Computed values

| Crystal | Symmetry | Case | Method | Remark | Result |
|---|---|---|---|---|---|
| wurtzite-type Al0.75Sc0.25N with gallium substituted on 16.7% of the cation sites | - | (0001) film at -2% biaxial strain, one quasi-random Al28Sc12Ga8N48 cell | r2SCAN+rVV10 | - | average Born effective charge of Al perpendicular to the c axis 2.60 e; average Born effective charge of Al along the c axis 2.70 e; average Born effective charge of Ga perpendicular to the c axis 2.62 e; average Born effective charge of Ga along the c axis 2.76 e; average Born effective charge of Sc perpendicular to the c axis 3.03 e; average Born effective charge of Sc along the c axis 3.19 e |
| polar dissociation of an isolated MoO2FCl molecule to MoO2Cl⁺ and F⁻ by electron impact | - | - | PBE0-D3(BJ)//ωB97X-D3(BJ) | not checked against measurements | 0 K thermochemical threshold energy 11.60 eV |
| zinc-blende InP | F-43m | vacancy of In next to a vacancy of P, charge -1, spin 1/2, about C3v symmetry, nucleus: P with 3 In at 2.51 to 2.53 Å, 4.83 Å from the atom with the most spin, mean of 3 alike | HSE06 hybrid DFT | this charge is never the stable one; the isotropic part lacks core polarization | ³¹P Fermi contact hyperfine constant 2.33 MHz; anisotropic part of the ³¹P hyperfine tensor, (A∥ − a_iso)/2 0.76 MHz |
| bare Si(100), with buckled dimers (p(2×2)) | - | surface Si atom (bonded to 3 Si, and to F of the adsorbate; 0.3 Å below the adsorbate-free surface's top heavy atom; one of 2 alike) beside reacted octafluorocyclobutane (split into C4F6 (with no bond to the surface) and 2 × F (on Si)), coverage 0.85 per nm² | r2SCAN on r2SCAN+rVV10 geometries | other products may be lower | ground-state partial charge on Si from Bader analysis 0.73 e; net Bader charge of the core-ionized silicon atom, core-hole charge included -0.26 e; range of initial-state Si 2p3/2 core-level shifts among like atoms (max − min) 0.32 eV |
| oxygen vacancy in amorphous In–Ga–Zn–O (In:Ga:Zn = 2:1:1) | - | mean over samples | r2SCAN meta-GGA | a learned potential made the glass; not checked against measurements | effective long-range hopping barrier with the deepest site as energy zero, charge +2 1.30 eV |
| a-In–Ga–Zn–O with cation ratio In:Ga:Zn = 1:3:6 | - | O atom (bonded to 1 Ga and 2 Zn; to 1 Ga and 3 Zn without the defect; 3.33 Å from the defect) at an O vacancy (charge +2; the missing O was bonded to 1 Ga and 3 Zn; nearest metals Zn at 2.0 Å, Zn at 2.5 Å, Zn at 2.7 Å, Ga at 2.8 Å and Ga at 3.1 Å) | r2SCAN meta-GGA | not checked against measurements; a learned potential made the glass; includes a lasting rearrangement of the glass; without the cell's charged background, about 0.2 eV higher per unit of positive charge; with the core hole its sign may differ | O 1s binding energy shift in the initial-state approximation, relative to the O mean in the pristine film -0.26 eV; initial-state contribution to the O 1s binding energy shift, referenced to the same atom with no defect present -0.51 eV |
| Si–N bond-breaking reaction between H2F3⁻ and a cluster mimicking silicon nitride (Si(NH2)2(OH)-NHSiH3) under aqueous conditions | - | 3 further explicit waters, etchant at 1 mol/L, associative path | LC-ωPBE-D3(BJ)/SMD//B3LYP-D4 | this method missed its lab check | Gibbs free energy of the third intermediate (adduct) relative to the separated reactants at 25 °C -73.3 kJ mol⁻¹; ΔG_IM4 relative to the sum of the isolated reactants (adduct, T = 25 °C) -33.8 kJ mol⁻¹; free energy ΔG at 25 °C of transition state 5 (transfer of hydrogen) relative to the free reactants -32.1 kJ mol⁻¹; relative Gibbs energy of intermediate 5 (adduct, 25 °C, separated reactants = 0) -38.6 kJ mol⁻¹; G_rel of the 6th TS (Si–N bond scission, T = 25 °C, zero at separated reactants) -25.5 kJ mol⁻¹; G(product complex) − G(separated reactants) at 25 °C -65.7 kJ mol⁻¹ |
| a-In–Ga–Zn–O with cation ratio In:Ga:Zn = 1:2:1 | - | Zn atom (bonded to 4 O; 3.42 Å from the defect) at an O vacancy holding one H (charge +1; as H on metal; the missing O was bonded to 1 In, 1 Ga and 1 Zn; nearest metals Ga at 1.7 Å, Zn at 1.9 Å, In at 2.9 Å, Zn at 3.5 Å and Ga at 3.5 Å) | r2SCAN meta-GGA | such values missed their lab check; a learned potential made the glass; includes a lasting rearrangement of the glass | ⁶⁷Zn quadrupole coupling constant (C_Q) 18.9 MHz; quadrupole asymmetry parameter η 0.68 |